DFT results

formula, space group, system, functional, result
rhombohedral LaNaSe₂(11-20) slab, R-3m, 13.0 Å film, r2SCAN meta-GGA, CBM depth below vacuum 2.42 eV
trigonal PtS₃SeZr, P3m1, "Sb substitutional on S (site 3 of 3), 1 in 12", r²SCAN+D3(BJ), ΔE_sub 3.09 eV
trigonal BeHg₂Te₃, P3m1, "Ag substitutional on Hg (site 2 of 4), 25% Ag", r2SCAN meta-GGA, lattice constant a 4.328 angstrom; unit-cell parameter c 22.26 angstrom; mean dopant-site bond length (CN = 4) 2.743 angstrom; relative change in volume per atom -3.272 %
CrCs₂F₆, -, "thin film exposing the (110) face, about 13 Å thick, with H for the outermost F", HSE12, calculated band gap 1.34 eV